Calculated properties

## gaseous Mo(SiH3)F5, name: pentafluoro(silyl)molybdenum
binary-encounter-Bethe (BEB) theory on Hartree-Fock orbitals with an ωB97M-V threshold results
remark: not checked against measurements; Hartree-Fock's electronic state may differ from DFT's
total EI cross section (12 eV): 0.101 Å²
total EI cross section (15 eV): 0.359 Å²
total EI cross section (20 eV): 1.70 Å²
total EI cross section (30 eV): 5.50 Å²
total EI cross section (50 eV): 9.38 Å²
total EI cross section (70 eV): 10.9 Å²

## Ca-doped m-ZrO2 (P21/c), 3.12 cat% Ca, with 1.56% compensating O vacancies, clamped to the polar phase's (001) plane at -3% biaxial strain, in its own lowest orientation, one quasi-random Zr31CaO63 cell
HSE06 on r2SCAN+rVV10 geometries results
remark: not checked against measurements
energy relative to the polar orthorhombic Pca2_1 film: -39.4 meV per formula unit

## insertion In(CH3)3(g) + SiCl2(g) → In(SiCl2CH3)(CH3)2(g)
ωB97X-D3(BJ) results
separation in the product of the indium and carbon atoms whose bond was cleaved: 3.87 angstrom
Mayer bond order of the broken In-C bond in the product: 0.00
length of the newly formed In–Si bond in the product: 2.55 angstrom
In-Si Mayer BO (bond formed, product): 0.85
length of the newly formed Si–C bond in the product: 1.86 angstrom
Si-C Mayer BO (bond formed, product): 1.15

## a Si vacancy near the interface of SiO2 on the polar faces of 4H-SiC, 1.3 Å into the 4H-SiC from interface 2, the C face, (000-1), of 4H-SiC against SiO2, at a site bonded to 4 C
TASK results
remark: one site in one model; the defect moves or rebonds away from this site; the same calculation in HSE06 missed its lab check
defect effective U parameter centered on charge state +1: 1.43 eV
defect effective U parameter centered on charge state 0: -0.12 eV
defect effective U parameter centered on charge state -1: 0.99 eV

## amorphous InGaZnO4 of low density (5.24 g/cm³), Ga atom (bonded to 4 O; 3.23 Å from the defect) at interstitial H (charge -1; as a hydroxyl; nearest metals Zn at 2.4 Å, In at 2.6 Å, In at 3.0 Å, Ga at 3.2 Å and Ga at 3.2 Å)
r²SCAN results
remark: not checked against measurements; a learned potential made the glass; metals trap two of the electrons, and in HSE06 such forms are almost never as stable as charge +1; includes a lasting rearrangement of the glass; without the cell's charged background, about 0.2 eV higher per unit of positive charge; with the core hole its sign may differ
initial-state Ga 1s core-level binding energy shift relative to the Ga average in the defect-free film: -0.10 eV
Ga 1s binding energy shift in the initial-state approximation, relative to the same atom without the defect: -0.06 eV

## gas-phase dissociative ionization e⁻ + AlH(vinyl) → Al(vinyl)⁺ + H + 2 e⁻
CCSD(T)//ωB97X-D3(BJ) results
remark: not checked against measurements
0 K thermochemical threshold energy: 9.84 eV

## (301)[010] symmetric tilt grain boundary in θ-CuAl2
r²SCAN results
remark: may include another fault beside the boundary
d_min(Al-Al): 2.63 angstrom
shortest Al-Cu contact: 2.41 angstrom
d_min(Cu-Cu): 2.37 angstrom

## am-In2O3, O atom (bonded to 3 In; 2.83 Å from the defect) (the lower in coupling of 2 such) at interstitial H (charge +1; as a hydroxyl; nearest metals In at 2.7 Å, In at 2.8 Å, In at 3.1 Å, In at 3.2 Å and In at 3.2 Å)
r²SCAN results
remark: such values missed their lab check; a learned potential made the glass; includes a lasting rearrangement of the glass; the sign means little, as η is near 1
¹⁷O quadrupole coupling constant (C_Q): 5.34 MHz
quadrupolar asymmetry parameter η_Q: 0.91

## amorphous Al2O3 with 7.2 OH per nm², carrying the product of Mo(cht)(CO)3 → Mo(cht)(CO)2* + CO, reaction Mo(cht)(CO)2* + H2 → MoH(CO)2(cht·H)*, 1.11 nm² cell
rev-vdW-DF2//r2SCAN+rVV10 results
remark: not checked against measurements; one patch of a glass that a learned potential made; the slab has a lower form
ΔE_r for forming the adsorbed products from the non-interacting reactants: 0.69 eV

## first intermediate in the aqueous cleavage of the Ge-Si bond of GeHF2-SiH3 (a cluster model of SiGe) by F⁻, 3 further explicit waters, etchant at 1 mol/L, associative path; at this point: adduct
ωB97M-V/SMD//B3LYP-D4 results
Wiberg bond order (WBO) of the germanium–silicon bond to the leaving group: 0.94
IAO partial charge of the central Ge: 1.12 e
charge of the departing Si atom in the intrinsic atomic orbital basis: 0.41 e

## Ge-I, cobalt on a lattice site (CoGe), in its lowest form at each charge
r²SCAN results
min eig(P_ij), elastic dipole tensor, q = -1, E_F − E_VBM = 0 (positive for expansion): -6.5 eV
middle principal elastic dipole moment at charge -1, Fermi level at VBM (sign convention: positive expands the crystal): -0.7 eV
most positive principal value of the elastic dipole tensor for charge state -1, Fermi level pinned at the VBM (positive for an expansive defect): -0.7 eV

## zinc-blende InP [F-43m], Be on In's site next to interstitial H, charge 0, C3v symmetry, local vibrational mode: the highest of 7 found about its light atoms, mainly a stretch of P-H
r²SCAN results
remark: further local modes may be missing
anharmonic fundamental frequency in the independent-mode approximation: 2222 1/cm
anharmonic wavenumber of the first overtone: 4343 1/cm
anharmonic v = 0 → 1 transition wavenumber on deuteration (H → D): 1617 1/cm
frequency ratio r = ω_H/ω_D including anharmonicity: 1.374
relative anharmonic correction to the harmonic frequency: -4.6 %

## SiO2(0001) (α-quartz, 9.7 geminal SiOH/nm²), ordered monolayer of the silanetriol C6H7F9O3Si (O-H* + R-Si(OH)3 → O-Si(OH)2R* + H2O, R = 1H,1H,2H,2H-perfluorohexyl), 2.44 molecules per nm², 1 per cell
rev-vdW-DF2 results
remark: this kind of calculation missed its lab check; such changes were mostly too negative; the silanes aren't cross-linked
change in work function after coating, taken as the vacuum-level step with band bending neglected: 1.00 eV

## a-Si3N4 slab terminated by NH2 (4.3 nm⁻²) and NH (4.3 nm⁻²), reaction [C4H10O3Si]H* + MoO2Cl2 → [C4H10O3Si]MoO2Cl* + HCl at a full inhibitor layer of butyltrihydroxysilane (bound by Si(nBu)(OH)3 + NH2* → SiC4H11O3* + NH3; 3.4 per nm²), 1.16 nm² cell, gas at 10 Pa
transition-state theory on r2SCAN+rVV10 results
remark: not checked against measurements; an unconfirmed saddle; its edge-sharing tetrahedra may be unusually reactive; one patch of a glass that a learned potential made; the separated products may be too high; the slab has a lower form; with estimated vibrations
log10 of the site-normalised net rate (s⁻¹) at 250 °C, parallel reactions not considered: -1.1
log10 of the site-normalised net rate (s⁻¹) at 400 °C, parallel reactions not considered: -1.0
log10 of the site-normalised net rate (s⁻¹) at 550 °C, parallel reactions not considered: -1.0

## hexagonal AlTi2N [P6_3/mmc], vacancy-mediated cobalt diffusion, on Al's site, paired with a vacancy of Al
r²SCAN results
remark: this method missed its lab check; diffusion in real samples may be far faster
activation energy of diffusion with equilibrium vacancies, referenced to bulk Al: 4.13 eV

## the Σ11 (7 7 10)/(1 1 14)[1-10] asymmetric tilt grain boundary in bcc Mo
PBEsol results
remark: the same calculation in r2SCAN missed its lab check
γ_GB: 2.101 J/m^2

## gaseous PCl2(SMe), name: dichloro(methanethiolato)phosphine
PBE0-D3(BJ)//ωB97X-D3(BJ) results
remark: not checked against measurements
IE_v: 9.55 eV
adiabatic ionisation potential (AIP): 8.77 eV
adiabatic electron affinity: 1.23 eV
vertical detachment energy of the anion: 3.03 eV

## GaP(001)-2×2:H, neutral Si atom on Ga's site, one H on each dimer, 1.18 nm² cell
RPBE//r2SCAN+rVV10 results
remark: r2SCAN+rVV10 missed its lab check
segregation energy from the tenth atomic layer to the second atomic layer (negative if favourable): -0.54 eV
segregation energy from the tenth atomic layer to the fourth atomic layer (negative if favourable): -0.40 eV
segregation energy from the tenth atomic layer to the sixth atomic layer (negative if favourable): -0.07 eV
segregation energy from the tenth atomic layer to the eighth atomic layer (negative if favourable): -0.07 eV

## monoclinic HfO2 [P21/c], B on Hf's site, charge 0, spin 1/2, about C1 symmetry, nucleus: Hf with 7 O at 2.03 to 2.25 Å, 4.22 Å from the atom with the most spin
r2SCAN on HSE06 geometries results
remark: the isotropic part lacks core polarization
¹⁷⁷Hf isotropic hyperfine parameter a_iso: 29.2 MHz
b(¹⁷⁷Hf) in A∥ = a + 2b: 5.20 MHz

## cubic AlAs [F-43m], substitutional Tl on the Al sublattice at an anti-phase boundary on (110), after sliding sideways from the ideal structure, charge 0
PBEsol on r2SCAN geometries results
remark: not checked against measurements; the reference site may not be converged
ΔE_seg (site adjacent to the fault plane, nearest position, negative = segregation favored): -0.559 eV

## the gas-phase abstraction Ga(C2H5)3 + OH → Ga(C2H4)(C2H5)2 + H2O
transition-state theory with Eckart tunneling on ωB97M-V//ωB97X-D3(BJ) results
remark: in ωB97M-V at 300 °C it's limited by collisions, so only an upper bound; overstated, as the saddle lies below the reactants
log10 rate constant (cm3 molecule-1 s-1, 100 °C, high-P limit): -9.2
log10 rate constant (cm3 molecule-1 s-1, 200 °C, high-P limit): -9.2
log10 rate constant (cm3 molecule-1 s-1, 300 °C, high-P limit): -9.2
log10 rate constant (cm3 molecule-1 s-1, 400 °C, high-P limit): -9.1

## reaction Rh(acac)* + O* → Rh(CH3C(O)CHC(CH2)O)* + OH* on Rh(111), acac: acetylacetonate
optB88-vdW//rev-vdW-DF2 results
remark: this method puts whole depositions too far uphill
ΔE_rxn (species adsorbed separately): -0.16 eV

## zinc-blende GaAs [F-43m], O on As's site next to a vacancy of Ga, charge 0, spin 1, about Cs symmetry, nucleus: As with 4 Ga at 2.45 to 2.47 Å, 4.09 Å from the atom with the most spin, mean of 2 alike
DD-PBE0 on HSE06 geometries results
eQV_zz/h at the ⁷⁵As nucleus: 8.82 MHz
Voronoi atomic spin population ρ: 0.038 electrons

## H-terminated Si(110) (one H per surface Si atom), etch step (*Si)(*SiH)2SiH + HCl(g) → (*SiH)2SiHCl + *SiH (HCl breaking the Si-Si back bond), 1.25 nm² cell
r2SCAN+rVV10 results
d(Si–Cl) of the new bond in the product: 2.08 angstrom
d(Si–H) of the new bond in the product: 1.49 angstrom